crystal, space group, method, absorptive part ε_2 of the interband dielectric function averaged from 800 to 2500 nm
Sr5In3, "I4/mcm, tetragonal", r²SCAN, 22